Simulation summary

r2SCAN+rVV10 gives a shorted capacitor of polar (Pca21) Hf0.5Zr0.5O2 (001) between Ti-ended TiB2(0001) electrodes (8 cation planes thick, ordered alloy, AlB2-type TiB2 strained to fit the film, abrupt single-domain model, polarization counted from cubic fluorite, polarized from bottom to top, with one O moved from the film's outermost layer into the electrode at the top interface, one per 79 Å², neutral cell, planes counted from the interface that the polarization points away from) (remark: not checked against measurements) a defect-induced band shift in cation layer 7 with respect to the Fermi level of 0.41 eV and a defect-induced band shift in cation layer 8 with respect to the Fermi level of 0.17 eV.